Simulation summary

r2SCAN molecular dynamics gives one impact of a neutral 50 eV Ar atom on hydroxylated monoclinic HfO2(-111), with 2.3 terminal OH and 2.3 bridging OH per nm² (incident along the normal, aimed at a point 0.1 Å from the highest Hf atom, on a line that passes 1.78 Å from O 0.7 Å below the top and 0.10 Å from Hf 1.7 Å below the top, slab at 0 K) (remark: not checked against measurements; the pseudopotentials make the closest collision's repulsion too high; the total energy wasn't well conserved; one trajectory, not a mean) a kinetic energy of the reflected Ar of 21.24 eV and a share of its energy that the reflected Ar keeps of 42.5 %.